Computed values

CdAlBiS (space group R3m)
functional: DFT (LDA)
remark: without LO-TO splitting
highest phonon wavenumber at q = 0 (without LO–TO splitting): 404 1/cm

Sr4PbS5 (space group I4/m)
functional: mBEEF
remark: doubtful
me*: 0.30 m0

Ca₂HgO₃ (space group R3̄m, #166)
functional: DFT (PBEsol)
hole effective mass (harmonic mean over directions): 1.078 m0
Voigt–Reuss–Hill shear modulus: 17.85 GPa
aggregate Young's modulus Y (VRH): 50.22 GPa
C11: 128.3 GPa
C12: 50.78 GPa

Pd2InAl (space group P63/mmc)
functional: DFT (r2SCAN)
theoretical density: 8.737 g/cm^3
average nearest-neighbour interatomic distance: 2.628 Å
lattice parameter a: 4.245 Å
length of lattice vector c: 8.637 Å
closest interatomic contact involving palladium: 2.558 Å